{"compound": "CuAu-type MgIn", "system": "(101) single crystal, in-plane transport perpendicular to [010], fully diffuse surface scattering (p = 0)", "method": "r2SCAN + a Boltzmann size-effect model", "remark": "not checked against measurements; its bulk resistivity comes from a calculation that missed its lab check", "thin-film resistivity at 295 K and 5 nm thickness [μΩ cm]": 13.5, "thin-film resistivity at 295 K and 10 nm thickness [μΩ cm]": 9.91, "thin-film resistivity at 295 K and 20 nm thickness [μΩ cm]": 7.88}
{"compound": "cubic nickel disilicide", "space_group": "Fm3̄m", "system": "randomly distributed substitutional Si on Ni sites, 36% of Ni sites, equivalent to 12.1 per 100 total lattice sites", "method": "GGA-PBEsol", "remark": "the lattice partly rebuilt itself on relaxing; a cell changed shape, which a film might not allow", "atomic RMSD from ideal lattice sites [Å]": 0.49, "largest principal strain against the perfect crystal at equal volume (in any cell, uncertain by up to 2 points) [%]": 10.8}